Crystal, Functional, Remark, Activation barrier from the adsorbed reactant [eV]
CHCHO* fragmentation step giving HCO* + CH* on an Mo(111) slab, r2SCAN+rVV10//rev-vdW-DF2, the same calculation in rev-vdW-DF2 missed its lab check, 0.70